low-density amorphous structure of InGaZnO4 at 4.75 grams per cubic centimetre, 14 non-hydroxyl O atoms (those within 4 Å of the defect) at an O vacancy holding two H (charge +2; as one H on metal and a hydroxyl; the missing O was bonded to 2 In and 1 Zn; nearest metals In at 2.0 Å, Zn at 2.5 Å, Zn at 2.8 Å, Zn at 3.7 Å and Ga at 4.0 Å); DFT-r2SCAN (remark: not checked against measurements; a learned potential made the glass; includes a lasting rearrangement of the glass; without the cell's charged background, about 0.2 eV higher per unit of positive charge); average initial-state O 1s core-level binding energy shift relative to the same atoms in the defect-free structure: 0.24 eV